elementary step CH₃OH* → CH₃O* + H* on Br-covered Mo(110) with 6.2 preadsorbed Br atoms per nm², 1.12 nm² cell; harmonic transition-state theory on RPBE//rev-vdW-DF2; log₁₀ of the forward rate constant kf (s⁻¹) at 200 °C 9.6; log₁₀ of the forward rate constant kf (s⁻¹) at 300 °C 10.3; log₁₀ of the forward rate constant kf (s⁻¹) at 400 °C 10.8; log10 of the reverse rate coefficient in s⁻¹ per surface site at 300 °C, for unit coverages of the reacting species 0.4
decomposition of surface-bound CH₃CH to surface-bound CH₃ and CH on silicon-terminated tetragonal MoSi₂(112); harmonic transition-state theory on optB88-vdW//rev-vdW-DF2 (remark: the same calculation in rev-vdW-DF2 missed its lab check on barriers); log₁₀ of the forward rate constant kf (s⁻¹) at 200 °C -5.5; log₁₀ of the forward rate constant kf (s⁻¹) at 300 °C -2.2; log₁₀ of the forward rate constant kf (s⁻¹) at 400 °C 0.1
SiH₂OC(CH₃)(CHC(CH₃)(O))* → SiH₂* + acac* on Ru(0001), acac: acetylacetonate; harmonic transition-state theory on optB88-vdW//rev-vdW-DF2 (remark: the same calculation in rev-vdW-DF2 missed its lab check on barriers); log₁₀ of the forward rate constant kf (s⁻¹) at 200 °C 7.8; log₁₀ of the forward rate constant kf (s⁻¹) at 300 °C 8.9; log₁₀ of the forward rate constant kf (s⁻¹) at 400 °C 9.6; log10 of the reverse rate coefficient in s⁻¹ per surface site at 300 °C, for unit coverages of the reacting species 8.7
Ta(NH)Br₂* → TaNBr₂* + H* on the N-terminated ε-TaN(101̄1) surface; harmonic transition-state theory on r2SCAN+rVV10//rev-vdW-DF2 (remark: the same calculation in rev-vdW-DF2 missed its lab check on barriers); log₁₀ of the forward rate constant kf (s⁻¹) at 200 °C 2.9; log₁₀ of the forward rate constant kf (s⁻¹) at 300 °C 4.7; log₁₀ of the forward rate constant kf (s⁻¹) at 400 °C 5.9; log10 of the reverse rate coefficient in s⁻¹ per surface site at 300 °C, for unit coverages of the reacting species -2.4
SiH₃SiH₂ dissociation into SiH₃ and SiH₂ on the Si-terminated (011) surface of MnP-type RhSi (lattice axes b < a < c); harmonic transition-state theory on RPBE//rev-vdW-DF2 (remark: an adsorbate has partly split; the saddle has no imaginary mode on a rigid slab; the saddle is mainly another motion than the bond's breaking); log₁₀ of the forward rate constant kf (s⁻¹) at 200 °C 8.3; log₁₀ of the forward rate constant kf (s⁻¹) at 300 °C 9.1; log₁₀ of the forward rate constant kf (s⁻¹) at 400 °C 9.6
cyclo[C(O)CCHCH₂CCHCHCH₂](ads) + O(ads) → cyclo[C(O)CCHCHCCHCHCH₂](ads) + OH(ads) on Rh(211); harmonic transition-state theory on optB88-vdW//rev-vdW-DF2 (remark: the same calculation in rev-vdW-DF2 missed its lab check on barriers); log10 of the forward rate constant in s⁻¹ at 200 °C, per site at unit coverages 1.2; log10 of the forward rate constant in s⁻¹ at 300 °C, per site at unit coverages 3.2; log10 of the forward rate constant in s⁻¹ at 400 °C, per site at unit coverages 4.6; log10 of the reverse rate coefficient in s⁻¹ per surface site at 300 °C, for unit coverages of the reacting species -0.5
the reaction Al(CH3)Cl* → Al(CH3)* + Cl* on Al/Sc-terminated Al3Sc(111); harmonic transition-state theory on optB88-vdW//rev-vdW-DF2 (remark: the same calculation in rev-vdW-DF2 missed its lab check on barriers); log₁₀ of the forward rate constant kf (s⁻¹) at 200 °C 10.8; log₁₀ of the forward rate constant kf (s⁻¹) at 300 °C 11.2; log₁₀ of the forward rate constant kf (s⁻¹) at 400 °C 11.4; log10 of the reverse rate coefficient in s⁻¹ per surface site at 300 °C, for unit coverages of the reacting species 11.3
decomposition of surface-bound OC(O)C(O)CC(O)O to surface-bound OC(O)CC(O)CO and oxygen adatom on Cu(111); harmonic transition-state theory on rev-vdW-DF2 (remark: this method missed its lab check on barriers; a lower path, on which other bonds change too, may exist); log₁₀ of the forward rate constant kf (s⁻¹) at 200 °C -0.8; log₁₀ of the forward rate constant kf (s⁻¹) at 300 °C 1.7; log₁₀ of the forward rate constant kf (s⁻¹) at 400 °C 3.4; log10 of the reverse rate coefficient in s⁻¹ per surface site at 300 °C, for unit coverages of the reacting species 8.5